First-principles data

With r2SCAN ΔSCF on r2SCAN+rVV10 geometries, we obtain for a surface Zn atom (bonded to 3 O, and to Cl of the adsorbate; 1.6 Å below the adsorbate-free surface's top heavy atom) beside intact adsorbed TaCl5 on clean amorphous InGaZnO₄ surface (coverage 0.86 × 10¹⁴ cm⁻²) (remark: its lab check passed, but had no case like this; one small patch, and a learned potential made the glass; partly dissociated, with a bond stretched by over 18%; its calibration, in a metal, may not carry over; a bond of the surface opens) a Zn 2p3/2 binding energy (referenced to the vacuum level of the adsorbate-free surface, calibrated to one measured line) of 1027.37 eV.